Q: What does DFT (LDA) give for ScBi₃O₆ [R3] (remark: doubtful: it includes the strain energy of another functional's geometry)?
A: The formation energy from the elements is -1.83 eV per atom.